Simulation summary

We ran r2SCAN meta-GGA on TiSiO4 (Pmn21, No. 31) (in the unit cell of SnSiO4) and found that its hole effective mass mh* harmonically averaged over directions is 1.638 mₑ.
We ran GFN1-xTB (tight binding) on SnGe (F-43m, No. 216) and found that its mean atomic volume is 28.3 Å³ per atom.
We ran HSE03 on BaSrZrPbO6 (Pmm2, No. 25) and found that its calculated bandgap is 2.53 eV.
When Cd2Sn2SeTe3 (P4/mmm, No. 123) is calculated with MACE-MPA-0 (machine-learned potential) (remark: without LO-TO splitting), the highest optical phonon frequency at Γ is 117 cm⁻¹.